Computed values

We ran LC-ωPBE-D3(BJ)/SMD//B3LYP-D4 on Ga–O bond cleavage in Ga(OH)2(H2O)-OGa(OH)2(H2O) (a cluster model of Ga2O3) by F⁻ in aqueous solution (3 further explicit waters, etchant at 1 mol/L, a path on which the metal first binds the new group) (remark: this method missed its lab check; includes the metal's uptake of water; the metal may hold too few waters; forms with a further bridge, which can be much lower, were left out) and found that its Gibbs free energy of association of the separated reactants into the reactant complex at 25 °C is 6.1 kJ mol⁻¹, its ΔG of TS1 for Ga-F bond formation at 25 °C with respect to the separate reactants is 38.0 kJ mol⁻¹, its G(intermediate) − G(separated reactants) at 25 °C (bond intact, new non-aqua ligand on the metal) is -5.9 kJ mol⁻¹, its ΔG(isolated reactants → transition state 2) for cleavage of the Ga–O bond at 25 °C is 21.2 kJ mol⁻¹ and its relative Gibbs energy of the post-reaction complex (25 °C, separated reactants as zero) is 6.3 kJ mol⁻¹.
When oxygen vacancy in amorphous indium–gallium–zinc oxide (In:Ga:Zn atomic ratio 1:1:4) (mean over 4 sites with 1 In + 1 Ga + 1 Zn around the O site) is calculated with HSE06 (remark: a learned potential made the glass; not checked against measurements; the RPA puts such levels lower in energy; some of its traps are shallow in r2SCAN, and may ionise in a larger cell), the transition level (0/2+) below Ec is -0.04 eV, the Ec − E(+2/0), both charge states taken after any downhill hop is -0.15 eV and the EC − ε(+2/0), both charge states at one site is -0.03 eV.
We ran LDA on r²SCAN+rVV10 geometries on a ferroelectric o-phase (Pca21) Hf0.5Zr0.5O2 (001) layer between two grounded Pt (111) contacts (8 cation planes thick, ordered alloy, fcc Pt strained to fit the film, abrupt single-domain model, polarization counted from cubic fluorite, polarized from bottom to top, with one O moved from the film's outermost layer into the electrode at the bottom interface, one per 53 Å², neutral cell) (remark: not checked against measurements; the electrode is strained by up to 5.7%; an electrode reconstructed; an unfinished lab check has two electrodes in the wrong order) and found that its film-to-electrode O transfer energy ΔE is 3.14 eV.
We ran DD-r²SCAN on a vacancy of In in CuAu-I ordered InGaAs2 in P-4m2 (net spin 1 μB at charge 0 and 2 μB at charge -1) and found that its mass-weighted atomic displacement between the relaxed 0 and -1 charge states is 4.88 amu^½ Å and its maximum ionic displacement between the 0 and -1 charge states is 0.41 Å.
When Se-substituted InAs (F-43m, 1.56% Se occupancy on the As site, 2.8×10²⁰ cm⁻³) (periodic array of neutral dopants, at the undoped r2SCAN+rVV10 lattice, no spin-orbit coupling) is calculated with LAK on r²SCAN geometries (remark: not checked against measurements; the sampled k-points may miss some valleys), the Fermi level position above the CBM is 1.075 eV.
We ran HSE06 on a substitutional Br impurity at the O site (BrO) in anatase (titanium(IV) oxide) (remark: a further charge may be stable; this method missed its lab check) and found that its max. stable charge state q is 7 e and its lowest stable charge state is 0.00 e.
When the reaction [C2H5O]* + MoO2Cl2 → Cl* + [C2H5O]MoO2Cl at a full inhibitor layer of ethanol (bound by EtOH + OH* → C2H5O* + H2O; 4.5 per nm²) on hydroxylated m-ZrO2(-111) surface (4.5 bridging OH/nm²) (1.33 nm² cell, gas at 10 Pa) is calculated with transition-state theory on rev-vdW-DF2//r²SCAN+rVV10 (remark: not checked against measurements; no saddle was found; other bonds change too; the products lie above the transition state; with estimated vibrations), the log10 of the net rate per site in s⁻¹ at 250 °C, ignoring competing reactions is 4.1, the log10 of the net rate per site in s⁻¹ at 400 °C, ignoring competing reactions is 4.1 and the log10 of the net rate per site in s⁻¹ at 550 °C, ignoring competing reactions is 4.1.
When CH3C(CH)CH(a) → CH3CCH(a) + CH(a) on the molybdenum (321) surface is calculated with harmonic transition-state theory on RPBE//rev-vdW-DF2, the log10 of the forward rate constant in s⁻¹ at 200 °C is 4.7, the log10 of the forward rate constant in s⁻¹ at 300 °C is 6.1, the log10 of the forward rate constant in s⁻¹ at 400 °C is 7.2 and the log10 of the site-normalized backward rate constant in s⁻¹ at unit coverages, 300 °C is 1.6.
When an O atom (bonded to 2 In, 1 Ga and 1 Zn; 3.65 Å from the defect) at interstitial H (charge -1; as a hydroxyl; nearest metals Ga at 2.3 Å, Zn at 2.5 Å, Ga at 2.6 Å, In at 2.8 Å and In at 2.8 Å) in non-crystalline In–Ga–Zn oxide with [In]:[Ga]:[Zn] = 3:2:1 is calculated with LAK on r²SCAN geometries (remark: such values missed their lab check; a learned potential made the glass; metals trap two of the electrons, and in HSE06 such forms are almost never as stable as charge +1; includes a lasting rearrangement of the glass), the ¹⁷O quadrupolar coupling constant C_Q is 2.89 MHz.
We ran r2SCAN on polar orthorhombic (Pca21) Hf0.5Zr0.5O2 with Ga on 12.5% of the cation sites and Ta on 12.5% of the cation sites (stress-free, one quasi-random Hf12Zr12Ga4Ta4O64 cell, single domain, axis 1 the long one and 3 along the polarization as counted from fluorite) (remark: not checked against measurements; the polar phase is strongly distorted; functionals disagree widely) and found that its e33 is -3.16 C/m².
We ran DD-r²SCAN on the O vacancy (VO) in α-aluminum(III) oxide (in its lowest form at each charge) (remark: not checked against measurements) and found that its relaxation volume (charge state +2, electron reservoir at the VBM) is 3.7 Å³, its V_rel (q = +2, EF = CBM) is 19.8 Å³, its dE_f/dε_∥ ((001) biaxial strain, tension positive, charge state +2, EF = E_VBM) is 61 meV/%, its minimum ∂E_form/∂ε over orientations, uniaxial tension along [100] with lateral relaxation, charge state +2, Fermi level at Ev is 10 meV/% and its maximum strain derivative of the defect formation energy over orientations, uniaxial tension along [100], charge state +2, Fermi level at the VBM is 28 meV/%.
We ran DD-r²SCAN on a substitutional Ag impurity at the Mg site (AgMg) in magnesium monoxide (in its lowest form at each charge) (remark: not checked against measurements) and found that its relaxation volume (charge state +1, electron reservoir at the VBM) is 5.3 Å³ and its V_rel (q = +1, EF = CBM) is 15.7 Å³.